DFT results

Formula	Symmetry	System	Theory	Local magnetic moment on the solute atom [μB]	ΔM_tot (defective minus pristine cell) [μB]
body-centered cubic wolfram	-	defect pair of a tungsten vacancy and substitutional cobalt (VW–CoW), in the lowest form on its migration path	GGA-PBEsol	1.2	1.4
alpha-cobalt metal	-	defect pair of a cobalt vacancy and substitutional titanium (VCo–TiCo), in the lowest form on its migration path	RPBE	-0.8	-5.2
Rh	Fm-3m	Co on Rh's site	GGA-PBEsol	1.6	2.1
hcp Ru	P63/mmc	Cr on Ru's site	r2SCAN meta-GGA	2.0	0.9
Ni	Fm-3m	Y on Ni's site	RPBE	-0.1	-3.3
3C-metallic silver	-	substitutional ruthenium (RuAg)	r2SCAN meta-GGA	1.6	1.5
fcc platinum	-	substitutional nickel (NiPt)	RPBE	0.9	4.1
face-centered cubic gold	-	substitutional ruthenium (RuAu)	r2SCAN meta-GGA	1.8	1.8
hexagonal close-packed titanium	-	defect pair of a titanium vacancy and substitutional gold (VTi–AuTi), in the lowest form on its migration path	RPBE	0.0	0.0